Computed values

1. MnNiPdPt [Pmmm], [001], [100] shear strain component = +5.4%: DFT-PBEsol net spin moment 1.13 Bohr magnetons per atom